Computed values

Calculations on the reaction [CHO2]* + HfCl4 → Cl* + [CHO2]HfCl3 at a full inhibitor layer of HCOOH (bound by HCOOH + OH* → CHO2* + H2O; 4.1 per nm²), less one molecule per cell, on amorphous SiO2 with 4.1 OH per nm² (1.45 nm² cell) with r2SCAN+rVV10 (remark: an unconfirmed saddle; one patch of a glass that a learned potential made; the slab has a lower form) yield a reacting Hf-O distance at the transition state of 2.43 Å, a reacting Cl-Si distance at the transition state of 2.54 Å, a reacting Hf-Cl distance at the transition state of 2.53 Å and a reacting O-Si distance at the transition state of 1.76 Å.

Calculations on the reaction Hf(OtBu)4 → Hf(OtBu)3* + OtBu* (Hf(OtBu)4 = tetrakis(tert-butoxo)hafnium) at a full inhibitor layer of butanethiol (bound by BuSH → C4H9* + S* + ½ H2; 2.7 per nm²) on bare W(110) (1.48 nm² cell) with r2SCAN+rVV10 (remark: the inhibitors move aside, over an unknown barrier) yield a reacting Hf-O distance at the transition state of 2.81 Å and a reacting O-W distance at the transition state of 2.29 Å.

With r2SCAN+rVV10, we obtain for the reaction [CHO2]* + HfCp(NMe2)3 → NMe2* + [CHO2]Hf(C5H5)(NMe2)2* (HfCp(NMe2)3 = (cyclopentadienyl)tris(dimethylamido)hafnium) at a full inhibitor layer of HCOOH (bound by HCOOH → CHO2* + ½ H2; 7.6 per nm²), less one molecule per cell, on bare Ru(0001) (1.57 nm² cell) a reacting Hf-O distance at the transition state of 2.21 Å, a reacting Hf-N distance at the transition state of 2.74 Å and a reacting N-Ru distance at the transition state of 2.86 Å.

With r2SCAN+rVV10, we obtain for the reaction [C5H7O2]* + Hf(NMe2)4 → NMe2* + [C5H7O2]Hf(NMe2)3* (Hf(NMe2)4 = tetrakis(dimethylamido)hafnium) at a full inhibitor layer of acetylacetone (enol) (bound by Hacac + OH* → C5H7O2* + H2O; 3.6 per nm²), less one molecule per cell, on amorphous Al₂O₃ with 7.2×10¹⁴ OH/cm² (1.11 nm² of surface per supercell) (remark: an unconfirmed saddle; one patch of a glass that a learned potential made; the slab has a lower form) a reacting Hf-O distance at the transition state of 3.31 Å, a reacting N-Al distance at the transition state of 2.72 Å, a reacting Hf-N distance at the transition state of 2.14 Å and a reacting O-Al distance at the transition state of 1.93 Å.

With r2SCAN+rVV10, we obtain for the reaction [CHO2]* + HfCl4 → Cl* + [CHO2]HfCl3* at a full inhibitor layer of HCOOH (bound by HCOOH → CHO2* + ½ H2; 6.7 per nm²) on Cu (111), bare (1.48 nm² of surface per supercell) a reacting Hf-O distance at the transition state of 3.58 Å, a reacting Hf-Cl distance at the transition state of 3.15 Å and a reacting Cl-Cu distance at the transition state of 3.04 Å.